{"formula": "Mo(110) (clean surface)", "case": "bis(diethylamino)silane adsorbed on a full inhibitor layer of aniline (bound by aniline → C6H6N* + ½ H2; 2.6 per nm²), less one molecule per cell,, 1.54 nm² cell", "xc": "r2SCAN+rVV10", "minimum interatomic distance between H of the adsorbed molecule and Mo of the substrate surface [Å]": 1.83, "minimum interatomic distance between Si of the adsorbed molecule and Mo of the substrate surface [Å]": 2.57, "elevation of the precursor's Si above the highest non-hydrogen atom of the undisturbed layer [Å]": -0.2, "q_Bader of the adsorbed molecule [e]": -0.72}
{"formula": "Cu2O(100) with 5.6 bridging OH per nm² (a model of copper's native oxide), carrying the product of O-H* + MoCl5 → O-MoCl4* + HCl", "case": "H2 adsorbed, 1.43 nm² cell", "xc": "r2SCAN+rVV10", "minimum interatomic distance between H of the adsorbed molecule and Mo of the substrate surface [Å]": 2.26, "q_Bader of the adsorbed molecule [e]": 0.02}